First-principles data

Calculations on an O vacancy with added N near the interface of amorphous La2O3 on amorphous SiO2 (0.5 Å into the amorphous La2O3 from interface 1) with r2SCAN (remark: one site in one model; the glass itself may hold the carrier; includes a wider rearrangement of the stack; the same calculation in HSE06 missed its lab check) yield a Fermi level above the amorphous La2O3 VBM at which charge states +2 and +1 have equal formation energy of 0.90 eV.